Va_{Te} (q = 0) in ordered In0.5Ga0.5Te (R-3m) (28-site supercell) was studied in PW91 (remark: doubtful), where its electronic density of states near the Fermi level (within about 0.4 eV) equals 0.413 states/eV per atom.

Within DFT (PBE), Nb_{Ta} (6-fold site) in tantalum vanadium nitride Ta2VN3 (P-6) (doped with 25% niobium and biaxially strained by -2.25% in the (0001) plane) (remark: doubtful) is found to have an electronic density of states near the Fermi level (within about 0.4 eV) of 0.206 states/eV per atom.

Within DFT-LDA, a neutral H interstitial in Ga3AsSb2 (P3m1) (24-atom cell) is found to have an electronic density of states near the Fermi level (within about 0.4 eV) of 0.122 states/eV per atom.

Va_{In} (q = 0) in indium gallium aluminum arsenide In2GaAl3As6 (C2/m) (36-site supercell) was studied in PBE+D4, where its electronic density of states near the Fermi level (within about 0.4 eV) equals 0.369 states/eV per atom.

the Ta-Ru-Co-Al compound TaRuCoAl (P4mm) was studied in DFT (PBEsol), where its electronic density of states near the Fermi level (within about 0.4 eV) equals 0.603 states/eV per atom.

Within RPBE, lacunar spinel GaNb4Se8 (remark: doubtful) is found to have an electronic density of states near the Fermi level (within about 0.4 eV) of 0.470 states/eV per atom.

Zr_{Hf} in hafnium titanium aluminum nitride Hf2Ti2AlN3 (P63/mmc) (Zr doping level: 25%) was studied in DFT (r2SCAN), where its electronic density of states near the Fermi level (within about 0.4 eV) equals 0.269 states/eV per atom.

Within optB88-vdW, the Cu-Au-Ag-Sn compound CuAuAgSn (F-43m) is found to have an electronic density of states near the Fermi level (within about 0.4 eV) of 0.248 states/eV per atom.

Within DFT (r2SCAN), N_{C} (site 3 of 3) in zirconium tantalum carbide Zr3Ta2C5 (R-3m) (N doping level: 20%) is found to have an electronic density of states near the Fermi level (within about 0.4 eV) of 0.254 states/eV per atom.

NiRu3GeSi (Pmn21) was studied in DFT (r2SCAN), where its electronic density of states near the Fermi level (within about 0.4 eV) equals 0.760 states/eV per atom and its energy relative to the composition-weighted average of Ni4GeSi and Ru4GeSi in their Pmn21 forms equals 33.33 meV per atom.

Within DFT (r2SCAN), Ga_{Ge} (next to 4 Ge) in ordered Sn0.25Ge0.75 (P3m1) (substitution level 1/27) is found to have an electronic density of states near the Fermi level (within about 0.4 eV) of 0.099 states/eV per atom.

Within DFT (PBE), ordered Sn0.2Si0.3Ge0.5 (Cm) is found to have an electronic density of states near the Fermi level (within about 0.4 eV) of 0.074 states/eV per atom.